DFT (PBEsol) predicts that TiOsIrIn in F-43m has an atomic volume of 15 A^3/atom.

r2SCAN meta-GGA predicts that tetragonal ordered Cs<sub>1.5</sub>Rb<sub>0.5</sub>Te in P-4m2 (+1.5% equibiaxial strain in (001)) has an atomic volume of 59 A^3/atom.